Simulation summary

At the PBEsol on HSE06 geometries level, an aluminum–oxygen divacancy (Va_Al–Va_O) in theta-alumina (charge 0, spin 1/2, on the Al site with 4 O at a mean 1.77 Å and the O site with 3 Al at a mean 1.83 Å, about Cs symmetry, nucleus: Al with 4 O at 1.75 to 1.80 Å, 4.32 Å from the atom with the most spin, mean of 2 alike) (remark: the isotropic part lacks core polarization) shows an isotropic ²⁷Al HFCC of 0.64 MHz and a ²⁷Al anisotropic hyperfine constant b (A∥ = a + 2b) of 0.32 MHz.